Computed values

The initial uptake of HfCl4 after the inhibitor 1-hexyne (100 Pa; a full layer wherever it stays) on bare W(110) as against amorphous SiO2 with 4.1 × 10¹⁴ OH/cm² (precursor pressure of 10 Pa) was studied in transition-state theory on optB88-vdW//r2SCAN+rVV10 (no better than guessing on published processes) (remark: r2SCAN+rVV10 missed its lab check on sticking probabilities; first steps on ideal surfaces, not a film's selectivity; one patch of a glass that a learned potential made; the limits are for a further step that takes 1 s or no time; the slab has a lower form; this approach missed its lab check on selectivity; uptake on W(110) is rough), where its lower bound on log10(r_uptake on W(110) / r_uptake on SiO2) at 150 °C equals -36.1, its lower bound on log10(r_uptake on W(110) / r_uptake on SiO2) at 250 °C equals -32.6, its lower bound on log10(r_uptake on W(110) / r_uptake on SiO2) at 350 °C equals -30.2, its upper limit of log10 of the uptake rate on W(110) over that on SiO2 at 150 °C equals -25.4, its upper limit of log10 of the uptake rate on W(110) over that on SiO2 at 250 °C equals -21.4 and its upper limit of log10 of the uptake rate on W(110) over that on SiO2 at 350 °C equals -18.7.